DFT results

| Formula | Space group | Case | Theory | Remark | Result | measured |
|---|---|---|---|---|---|---|
| La2O3 (0001) (hexagonal, hydroxylated, 10.0 OH/nm²) | - | reaction O-AlMe(OiPr)* + H2O → O-Al(OH)(OiPr)* + CH4 (co-reactant's ligand exchange; following O-H* + AlMe2(OiPr) → O-AlMe(OiPr)* + CH4; the grafted Al is bonded to one O and one OH of the surface), 1.20 nm² cell | ωB97M-V//r²SCAN+rVV10 | not checked against measurements | adsorption energy before reaction (negative if bound) -0.70 eV; reaction energy after desorption of the gaseous product, relative to the separated reactants -1.55 eV; reaction energy from separated reactants to adsorbed products, before desorption -1.75 eV; E_des of the gaseous product 0.20 eV | - |
| reaction CO* → C* + O* on Al-terminated D023-ZrAl3(110) | - | - | optB88-vdW//rev-vdW-DF2 | not checked against measurements | reaction energy at infinite separation of the adsorbed species -1.76 eV | - |
| interstitial O near the interface of Hf0.5Zr0.5O2/SiO2 on Si(001) | - | 1.5 Å into the amorphous SiO2 from interface 3, the second interface of SiO2 with Hf0.5Zr0.5O2, bonded to 1 O + 1 Si at charge 0, bonded to 2 Si at charge -2 | DFT-HSE06 | one site in one model; one charge is only metastable; not converged with the cell's size; this method missed its lab check | -1/-2 trap level above the silicon valence band edge -1.27 eV; energy from the -1/-2 defect level up to the conduction band minimum of silicon 2.39 eV; thermodynamic charge-state transition energy (-1/-2) measured from the valence band top of amorphous Hf0.5Zr0.5O2 2.02 eV; E_CBM(a-Hf0.5Zr0.5O2) − ε(-1/-2) 3.29 eV; thermodynamic charge-state transition energy (-1/-2) measured from the valence band top of amorphous SiO2 2.57 eV; E_CBM(a-SiO2) − ε(-1/-2) 4.90 eV | - |
| argon at the (10-11)[1-210] symmetric tilt grain boundary in hcp ruthenium | - | one solute atom per 0.66 nm² | DFT-r2SCAN | only its sign was checked against measurements | effect of solute on work of separation, per solute atom, Rice-Wang (positive = cohesion-enhancing, negative = embrittling), without solute rearrangement to other surface sites -6.69 eV; solute-induced change in work of separation, without solute migration to a more stable surface site -1.63 J/m^2 | - |
| polar Pca2₁ Hf0.5Zr0.5O2 containing Sr on 6.25% of cation sites together with compensating O-site vacancies on 3.12% of O sites | - | (111) film at +2% biaxial strain, one quasi-random Hf15Zr15Sr2O62 cell, uniform polarization reversal with the polar and spacer layers swapping roles | r²SCAN+rVV10 | this method missed its lab check; real films switch at far lower fields | intrinsic switching field from the maximum slope of the energy path, forward 5.5 MV/cm; intrinsic E_c from the steepest slope of the path (backward) 1.9 MV/cm | - |
| bare (111)-oriented iridium surface | - | surface Ir atom (bonded to 9 Ir, and to Br of the adsorbate; 0.1 Å above the adsorbate-free surface's top heavy atom; one of 3 alike) beside intact adsorbed SiBr4, coverage 0.98 per nm² | PBEsol ΔSCF on r²SCAN+rVV10 geometries | its lab check passed, but had no case like this; at best metastable, as a reacted form is lower | Ir 4f7/2 binding energy (referenced to the Fermi level, calibrated to one measured line) 60.62 eV; ΔE_B(Ir 4f7/2) relative to the substrate line -0.19 eV | - |
| Hf(NMe2)4 adsorbed on GaAs(110), with one OH on each top Ga and one H on each top As | - | coverage 0.74 per nm², intact | RPBE-D3//r²SCAN+rVV10 | not checked against measurements; the surface is metastable, as it has a lower form; at best metastable, as a reacted form is lower in r2SCAN+rVV10; a bond of the surface opens | binding energy to the surface (negative if bound) -1.52 eV | - |
| the gas-phase protolysis MoO2(CH3O)Br + CH3OH → MoO2(CH3O)2 + HBr | - | - | transition-state theory with Eckart tunneling on PW6B95-D3(BJ)//ωB97X-D3(BJ) | the same calculation in ωB97M-V missed its lab check on rates | common logarithm of the high-pressure limiting rate coefficient in cm³ molecule⁻¹ s⁻¹ at 100 °C -19.4; common logarithm of the high-pressure limiting rate coefficient in cm³ molecule⁻¹ s⁻¹ at 200 °C -18.4; common logarithm of the high-pressure limiting rate coefficient in cm³ molecule⁻¹ s⁻¹ at 300 °C -17.8; common logarithm of the high-pressure limiting rate coefficient in cm³ molecule⁻¹ s⁻¹ at 400 °C -17.3 | - |
| Al2O3 (amorphous, bare surface) | - | surface Al atom (bonded to 4 O, and to Cl of the adsorbate; 1.0 Å below the adsorbate-free surface's top heavy atom) beside intact adsorbed ZrCl4, coverage 0.90 per nm² | PBEsol ΔSCF on r²SCAN+rVV10 geometries | its lab check passed, but had no case like this; one small patch, and a learned potential made the glass; at best metastable, as a reacted form is lower | ΔE_B(Al 2p3/2) relative to the substrate line 0.48 eV | - |
| gallium zinc oxide (amorphous, 1 Ga per 2 Zn) | - | Ga atom (neighbours O at 1.82, 1.85 and 1.89 Å; H at 1.55 Å; nearest metal Zn at 2.97 Å; 1.55 Å from the defect) at an O vacancy holding two H (charge 0; as two H on metals; the missing O was bonded to 2 Ga and 1 Zn; nearest metals Zn at 1.7 Å, Ga at 2.3 Å, Ga at 2.3 Å, Zn at 3.4 Å and Ga at 3.4 Å) | HSE06 ΔSCF on r²SCAN geometries | not checked against measurements; a learned potential made the glass | ΔE_B(Ga 2p) with respect to the pristine-film Ga average 0.07 eV | - |
| cubic yttrium(III) oxide | - | Al_Y-Ge_Y pair, charge 0, spin 1/2, on the Y site with 6 O at a mean 2.28 Å and the Y site with 6 O at a mean 2.28 Å, about C1 symmetry, nucleus: O with 1 Ge at 1.89 Å and 3 Y at 2.37 to 2.47 Å, 1.89 Å from the atom with the most spin | DFT-HSE06 | this charge is never the stable one | smallest-magnitude principal value of the ¹⁷O hyperfine tensor -47.1 MHz; ¹⁷O A-tensor eigenvalue of intermediate magnitude -47.1 MHz; largest-magnitude principal value of the ¹⁷O hyperfine tensor -96.7 MHz; core-polarization contribution to the ¹⁷O isotropic hyperfine coupling constant 12.9 MHz | - |
| (Ga, La) co-doped layered hexagonal AlN with 4.17% Ga and 4.17% La on the cation sites, layers held flat | - | stress-free, one quasi-random Al44Ga2La2N48 cell | DFT-r2SCAN | not checked against measurements | cell parameter a 3.335 Å; lattice constant c 4.266 Å | - |
| In-Ga-Zn oxide (amorphous, 1:1:2 metal atomic ratio) | - | O atom (bonded to 1 Ga and 2 Zn at 1.82 to 1.95 Å), defect-free, quenched sample 8 | HSE06 on r²SCAN geometries | such values missed their lab check; a learned potential made the glass; the sign means little, as η is near 1 | NQCC C_Q for ¹⁷O 4.94 MHz | - |
| SiHCl3* → SiCl3* + H* on Si-terminated C54-TiSi2(111) with 10.3 Cl/nm² preadsorbed | - | 1.36 nm² cell | rev-vdW-DF2 | this method missed its lab check on clean surfaces' barriers; the layer has a lower arrangement that the search missed; the barrier may be too high, as the path starts above the reactants' lowest state; the surface itself rearranges; counts from the reactant's rearranged layer; the top may be too high, as its layer is in a higher form than the reactant's; may include a further rebuilding of the surface; a lower path, on which other bonds change too, may exist | transition-state energy referenced to the vapor-phase reactant 1.63 eV | - |
| amorphous In-Ga oxide (In:Ga = 3:1) | - | O atom (neighbours Ga at 1.96 Å (which has 4 O), In at 2.07 Å (5 O), In at 2.08 Å (5 O); 3.62 Å from the defect) at interstitial H (charge -1; as H on metal; nearest metals Ga at 1.7 Å, In at 2.3 Å, Ga at 2.9 Å, Ga at 3.2 Å and In at 3.3 Å) | HSE06 ΔSCF on r²SCAN geometries | not checked against measurements; a learned potential made the glass; usually not the lowest form at this charge; without the cell's charged background, about 0.2 eV higher per unit of positive charge | ΔE_B(O 1s) with respect to the pristine-film O average -0.62 eV | - |
| unsupported 6-cation-layer (001) slab cleaved from ferroelectric o-HfO2 (Pca21) | - | polar axis c, with 2 HF taken up on each face per 26 Å² cell, faces named by its polarization as cut | r²SCAN+rVV10 | not checked against measurements; the film left that phase as it relaxed, and what it became depends on the search; sensitive to the arrangement of H | ΔE_vac (P+ surface minus P− surface) 0.00 eV | - |
| an adlayer of atomic H on Al/Cu-terminated η2-CuAl(001) (axes b < c < a) | - | 1.23 nm² cell | rev-vdW-DF2 | not checked against measurements; the surface itself rearranges; at best metastable in rev-vdW-DF2; may be far too high, as forms that rebuild the surface were set aside | ΔE_f per adsorbate at 23.5 nm^-2 vs. H2(g), mean 0.11 eV | - |
| polar Pca2₁ phase of ZrO2 with 6.25 cat.% Ba and 12.5 cat.% Nb | - | stress-free, one quasi-random Zr26Nb4Ba2O64 cell | r²SCAN+rVV10 | - | effective number of nearest neighbors of O 3.1; average bond length of O 2.129 Å | - |
| In-Ga-Zn oxide (amorphous, 2:3:1 metal atomic ratio) | - | O atom (bonded to 1 In and 2 Ga; 2.69 Å from the defect) at an O vacancy with one H 3.0 Å away (charge -1; as H on metal; the missing O was bonded to 2 Ga and 1 Zn; the metals nearest to the vacant site are Zn at 1.8 Å, In at 2.0 Å, In at 2.5 Å, Ga at 3.3 Å and Ga at 3.5 Å) | LAK on r²SCAN geometries | such values missed their lab check; a learned potential made the glass; metals trap two of the electrons, and in HSE06 such forms are almost never as stable as charge +1; includes a lasting rearrangement of the glass | NQCC C_Q for ¹⁷O 5.03 MHz | - |
| single Co adatom on the Cu(111) surface alloy with 25 at.% Ir in the outermost layer | - | - | transition-state theory on r²SCAN+rVV10 | not checked against measurements; the added element's arrangement is assumed | single-path hopping rate in the most favourable direction at 25 °C 11000 s⁻¹; single-path hopping rate in the most favourable direction at 100 °C 540000 s⁻¹; single-path hopping rate in the most favourable direction at 250 °C 4.5e+07 s⁻¹; single-path hopping rate in the most favourable direction at 400 °C 5.3e+08 s⁻¹ | - |
| the reaction RhCl(CO)2* → Rh(CO)2* + Cl* on Si-terminated MnP-type RhSi(011) (axes b < a < c) precovered with 12.6 H per nm² | - | 1.58 nm² cell | harmonic transition-state theory on r²SCAN+rVV10//rev-vdW-DF2 | the same calculation in rev-vdW-DF2 missed its lab check on clean surfaces' barriers; the layer rearranges into a higher form than its reference, and a lower one may exist; may be too fast, as any rise to the separated fragments isn't counted | decadic logarithm of the reactive sticking coefficient at 300 °C in the absence of blocking by the layer 0.0 | - |
| the reaction CHCHCHCHCHCHO* → CHCHCCHCHCHO* + H* on Rh(100) | - | - | optB88-vdW//rev-vdW-DF2 | the same calculation in rev-vdW-DF2 missed its lab check | activation energy from the adsorbed reactant 0.60 eV | - |
| InAlP2 (P-4m2) with O on 6.25% of the P sites (1.4×10²¹ cm⁻³) | - | ordered alloy, periodic array of neutral dopants, at the undoped r2SCAN lattice, no spin-orbit coupling | LAK on r²SCAN geometries | not checked against measurements; other states lie between the host-like edges | computed Δ(E_C − E_V) on doping for the host-like band edges 0.242 eV | - |
| Ge(111) with a single bromine atom chemisorbed on each first-layer germanium atom | - | etch step (*Ge)2GeBr2 → the surface without it + GeBr2(g) (GeBr2 leaving; once the site has reacted with 1 HBr), 1.25 nm² cell | rev-vdW-DF2//r²SCAN+rVV10 | not checked against measurements; includes the relief of any strain from the step before; includes the strain of a crowded layer | ΔE (adsorbed products, before desorption) -0.69 eV | - |
| amorphous In-Ga oxide (In:Ga = 2:1) | - | O atom (bonded to 3 In and 1 Ga; 3.50 Å from the defect) at an O vacancy with one H 4.1 Å away (charge -1; as H on metal; the missing O was bonded to 1 In and 2 Ga; the metals nearest to the vacant site are In at 1.6 Å, In at 1.6 Å, In at 2.9 Å, In at 3.2 Å and Ga at 3.5 Å) | LAK on r²SCAN geometries | such values missed their lab check; a learned potential made the glass; metals trap two of the electrons, and in HSE06 such forms are almost never as stable as charge +1 | NQCC C_Q for ¹⁷O -4.26 MHz | - |
| amorphous Ga2O3 | - | O atom (bonded to 3 Ga; 3.93 Å from the defect) at an O vacancy (charge +2; the missing O was bonded to 3 Ga; nearest metals Ga at 2.2 Å, Ga at 2.5 Å, Ga at 2.5 Å, Ga at 3.0 Å and Ga at 3.6 Å) | LAK on r²SCAN geometries | such values missed their lab check; a learned potential made the glass | NQCC C_Q for ¹⁷O 5.04 MHz | - |
| indium zinc oxide (amorphous, 1 In per 3 Zn) | - | O atom (bonded to 4 Zn; to 3 Zn without the defect; 3.25 Å from the defect) at an O vacancy holding two H (charge +2; as one H on metal and a hydroxyl; the missing O was bonded to 4 Zn; nearest metals Zn at 1.9 Å, Zn at 1.9 Å, Zn at 2.1 Å, Zn at 3.2 Å and Zn at 3.4 Å) | LAK on r²SCAN geometries | such values missed their lab check; a learned potential made the glass | NQCC C_Q for ¹⁷O -1.94 MHz | - |
| the gas-phase protolysis MoOCl4 + CH3C(O)OH → MoO(CH3C(O)O)Cl3 + HCl | - | - | r²SCAN-D4//ωB97X-D3(BJ) | the same calculation in ωB97M-V missed its lab check on activation energies; the saddle lies below the separated products | activation enthalpy at 298 K relative to the separated reactants on the singlet surface -15.1 kJ mol⁻¹ | - |
| amorphous In2O3 | - | In atom (with a share of the trapped electrons; neighbours O at 2.15, 2.18, 2.19 and 2.32 Å; nearest metal In at 2.88 Å; 2.01 Å from the defect) at an O vacancy (charge 0; the missing O was bonded to 3 In; nearest metals In at 1.8 Å, In at 2.0 Å, In at 2.6 Å, In at 3.5 Å and In at 3.8 Å) | DFT-r2SCAN | such values missed their lab check, which had only other elements; a learned potential made the glass; the structure isn't a minimum in HSE06; the sign means little, as η is near 1 | QCC C_Q for In-115 230 MHz; EFG asymmetry parameter η 0.91 | - |
| cubic zinc(II) sulfide | - | Fe_Zn center | DD-RSH-CAM | less sure for a partly filled d or f shell; this method missed its lab check | transition level ε(+1/0) measured from the VBM 1.19 eV; transition level ε(+1/0) measured down from the CBM 2.91 eV | ZnS (phase not stated): defect level above the valence band 1.75 eV (for Fe, single donor (0/+)) |
| In-Ga-Zn oxide (amorphous, 3:2:1 metal atomic ratio) | - | O atom (bonded to 3 In and 1 Ga; 2.93 Å from the defect) at an O vacancy with one H 2.9 Å away (charge -1; as H on metal; the missing O was bonded to 1 In, 1 Ga and 2 Zn; the metals nearest to the vacant site are Ga at 1.7 Å, In at 1.9 Å, Zn at 2.2 Å, Zn at 2.3 Å and In at 3.6 Å) | DFT-r2SCAN | such values missed their lab check; a learned potential made the glass; it may ionize in a larger cell; metals trap two of the electrons, and in HSE06 such forms are almost never as stable as charge +1 | NQCC C_Q for ¹⁷O 1.32 MHz; EFG asymmetry parameter η 0.21 | - |
| β-Si3N4 | P63/m | Al on Si's site next to O on N's site, in its lowest form at each charge | DD-r²SCAN | not checked against measurements | P_min (q = 0), lowest principal value of the elastic dipole tensor P_ij (P > 0 for expansion) 1.8 eV; middle principal value of the elastic dipole tensor P_ij at q = 0 (positive = expands the crystal) 4.8 eV; elastic dipole tensor, max. principal value (q = 0, > 0 for expansion) 6.5 eV | - |